HISS gives V_O near the a-Al₂O₃/a-SiO₂ interface (1.2 Å into the amorphous Al2O3 from interface 2) (remark: one site in one model; the glass itself may hold the carrier; the same calculation in HSE06 missed its lab check) a thermodynamic charge-state transition energy (-1/-2) measured from the valence band top of amorphous Al₂O₃ of 6.24 eV. HSE06 gives interstitial O near the interface of Al2O3 on GaN(0001) (5.4 Å into the GaN from interface 2, the N face, (000-1), of GaN against Al2O3, bonded to 4 Ga at charge +2, bonded to 2 Ga + 1 N at charge 0) (remark: one site in one model; includes a wider rearrangement of the stack; the defect moves or rebonds away from this site; this method missed its lab check) a thermodynamic charge-state transition energy (+1/0) measured from the valence band top of amorphous Al₂O₃ of 3.15 eV and a separation between the amorphous Al₂O₃ conduction-band edge and the +1/0 trap level, EC − Et of 2.28 eV. HSE06 gives near-interface As_Ga in the Al₂O₃/As-terminated GaAs(001) system (8.1 Å into the GaAs from interface 2, the lower As-terminated (001) face of GaAs against Al2O3, at a site bonded to 4 As) (remark: one site in one model; this method missed its lab check) a thermodynamic charge-state transition energy (+1/0) measured from the valence band top of amorphous Al₂O₃ of 4.38 eV and a separation between the amorphous Al₂O₃ conduction-band edge and the +1/0 trap level, EC − Et of 1.06 eV.